Computed values

| Compound | Space group | System | Method | Remark | Surface energy σ [J/m^2] |
|---|---|---|---|---|---|
| orthorhombic MoV | Pmmn, orthorhombic | (100) slab, film thickness 9.2 Å | HISS | doubtful: it includes the strain energy of another functional's geometry | 3.37 |